First-principles data

Calculations on AuPF6 [C2/c] with optB86b-vdW (remark: doubtful: it includes the strain energy of another functional's geometry) yield a formation energy from the elements of -2.0 eV per atom.
With DFT (PBEsol), we obtain for HgZnSTe [R3m] a formation energy from the elements of -0.3 eV per atom.